Calculated properties

RbHg3F7 (C2/m) by r2SCAN => me* 0.44 m_e
SrAlH4I (C2/m) by r2SCAN => me* 0.66 m_e
BiCrF6 (R-3) by r²SCAN+U => me* 1.20 m_e
C25H30Cl2FeN6O8 (P1) by r²SCAN+rVV10 => me* 4.60 m_e
Gd2CF2 (P-3m1) by r2SCAN => me* 0.67 m_e
CsSm2Ag3Te5 (Cmcm) by r²SCAN+rVV10 => me* 0.53 m_e
C7H5Cl2O2Re (P2_1/m) by r²SCAN+rVV10 => me* 2.00 m_e
RbLiNbBr6 (P-31c) by r²SCAN+rVV10 => me* 13.00 m_e
Sr3U4N9 (R3) by r2SCAN => me* 13.00 m_e
RaPb5S6 (C2/m) by r²SCAN+rVV10 => me* 0.26 m_e
Cu2Mg3Si4O14 (C2/c) by r2SCAN => me* 5.60 m_e
YbInBr3 (Cmcm) by r²SCAN+rVV10 => me* 0.43 m_e
KAc2US6 (R3) by r²SCAN+rVV10 => me* 13.00 m_e
LiYSeS (R3m) by r2SCAN => me* 0.49 m_e
C16H6O8Pb2 (C2/m) by r²SCAN+rVV10 => me* 0.98 m_e
C14H28MnN2O12S2 (P-1) by r²SCAN+rVV10 => me* 2.60 m_e
K2AgMgBr5 (Cmc2_1) by r²SCAN+rVV10 => me* 0.40 m_e
C24H22Cl2N4O6 (P-1) by r²SCAN+rVV10 => me* 38.00 m_e
Fr2RbGdF6 (Fm-3m) by r2SCAN => me* 0.43 m_e
BaGdAgS3 (Cmcm) by r²SCAN+rVV10 => me* 0.81 m_e
Cu2CdGeTe2S2 (Fmm2) by r2SCAN => me* 0.20 m_e
Mg3PuZr2N6 (C2/m) by r2SCAN => me* 2.40 m_e
C12H12N4O7 (P2_1) by r²SCAN+rVV10 => me* 22.00 m_e
Cd2PbSb2 (P-3m1) by r²SCAN+rVV10 => me* 0.13 m_e